Simulation summary

According to r2SCAN, monoclinic Pd8Sb2S (C2/m, #12) has an interband ε2 (0.5 eV) of 67, an interband ε2 (0.75 eV) of 39, an interband ε2 (1 eV) of 34, an interband ε2 (1.25 eV) of 26, an interband ε2 (1.5 eV) of 23 and an interband ε2 (2 eV) of 15. At the r2SCAN level, TaMn2Al5 (I4/mmm) shows an interband ε2 (3 eV) of 17 and an interband ε2 (5 eV) of 12.